Computed values

TaV2SiC4 [P3m1, No. 156], ε_biax = +2% in the (10-10) plane, all other strains zero
functional: DFT (r2SCAN)
remark: without LO-TO splitting
ω_max(Γ): 699 cm⁻¹

LuCoIn5 [P4/mmm, No. 123]
functional: MACE-MPA-0 (machine-learned potential)
remark: without LO-TO splitting
ω_max(Γ): 171 cm⁻¹